Simulation summary

Task: estimate the DFT (r2SCAN) result for SrCu2O2 in No. 141.
Answer: high-frequency relative permittivity 5.56, min ω_opt(Γ) 57 1/cm and highest Γ-point phonon frequency including LO–TO splitting 651 1/cm

Q: What does HSE06, on the structure from r²SCAN+U give for LuWO4 in No. 13?
A: The high-frequency relative permittivity is 4.60.

Q: What does r²SCANh give for SrTa6O16 in No. 8?
A: The high-frequency relative permittivity is 4.62, the min ω_opt(Γ) is 39 1/cm and the highest Γ-point phonon frequency including LO–TO splitting is 974 1/cm.

Task: estimate the DFT (r2SCAN) result for ScSbTe3 in R3m.
Answer: high-frequency relative permittivity 17.87

Task: estimate the r²SCANh result for SbB3O6 in C2.
Answer: high-frequency relative permittivity 3.16, min ω_opt(Γ) 134 1/cm and highest Γ-point phonon frequency including LO–TO splitting 1550 1/cm

Task: estimate the B3LYP result for hexagonal InGaO3.
Answer: high-frequency relative permittivity 3.94, min ω_opt(Γ) 85 1/cm and highest Γ-point phonon frequency including LO–TO splitting 657 1/cm

Q: What does r²SCANh give for ordered Mg0.25Zn0.75O in No. 8?
A: The high-frequency relative permittivity is 3.56, the min ω_opt(Γ) is 105 1/cm and the highest Γ-point phonon frequency including LO–TO splitting is 645 1/cm.

Q: What does DFT (r2SCAN) give for wurtzite-derived ZnSiN2?
A: The high-frequency relative permittivity is 4.79, the lowest optic-mode frequency ω_opt,min is 145 1/cm, the highest Γ-point phonon frequency including LO–TO splitting is 1022 1/cm and the 1/ε_∞ − 1/ε_0 is 0.1017.

Task: estimate the r²SCAN0 result for C5A3 (Ca5Al6O14).
Answer: high-frequency relative permittivity 2.73, min ω_opt(Γ) 69 1/cm and highest Γ-point phonon frequency including LO–TO splitting 971 1/cm

Task: estimate the HSE06, on the structure from r²SCAN+U result for ScV2O6 in No. 8.
Answer: high-frequency relative permittivity 5.07

Task: estimate the r²SCANh result for LuCuTe2 in P3m1.
Answer: high-frequency relative permittivity 9.34, min ω_opt(Γ) 65 1/cm and highest Γ-point phonon frequency including LO–TO splitting 180 1/cm

Task: estimate the DFT (r2SCAN) result for Tl2ZnSnS4 in No. 121.
Answer: high-frequency relative permittivity 7.29